Calculated properties

Compound; Symmetry; System; Functional; Result
B8 MgTe; -; -; WC; "elastic stiffness c44 22.75 GPa; Poisson's ratio (Hill) 0.292; longitudinal wave velocity of the polycrystalline aggregate 4.134 km s⁻¹; shear sound speed (polycrystalline) 2.239 km s⁻¹; Debye temperature from elastic wave velocities 249.8 K"
YCuOS; P4/nmm; -; HSE06 hybrid DFT; volume per atom 15.3 Å3/atom
Zr₄Co₇Ge₆; Im-3m; point defect Mn(Zr), 25% Mn; EV93; "spin polarization ratio near the Fermi energy 3.94 %; largest local magnetic moment (spin contribution) 3.616 μ_B"
PdPtSb2; P-3m1; neutral Pd-on-Sb antisite, 36-atom cell; WC; density of states within about 0.4 eV of the Fermi energy 0.506 states/eV per atom